Calculated properties

| formula | space group | system | method | M_tot per cell [μB] | maximum atom-resolved spin moment [μB] |
|---|---|---|---|---|---|
| Rh2O3(II)-type Al2O3 | - | Pd substituting for Al, sublattice concentration 1/16 | vdW-DF | 1 | 0.545 |
| V2Sc2O7 | No. 12 | S substituting for O (2-fold site), S doping level: 14.3% | LAK | 2 | 1.037 |
| NaAg2BiBr6 | R3 | Ca substituting for Na, 1 in 4 | WC | 1 | 0.190 |
| Zr3GeO8 | I-42m | Fe substituting for Ge, 1 in 4 | AM05 | 4 | 3.089 |
| Al2GaBAs4 | No. 160 | neutral As antisite on the Al site (site 2 of 2), 32-site supercell | DFT-LDA | 0.000 | 0.000 |
| HfZrS4 | - | neutral S vacancy (next to 1 Hf and 2 Zr) in a sheet, 24-atom cell | r²SCAN+D3(BJ)-ATM | 1.988 | 0.377 |
| SrTa2V2O11 | Cm | Zr substituting for Ta (site 2 of 2), 1 in 4 | N12 | 0.992 | 0.179 |
| Zn3Rb2O4 | No. 15 | neutral Zn vacancy (site 2 of 2), 36-site supercell | r²SCAN+D3(BJ) | 2 | 0.363 |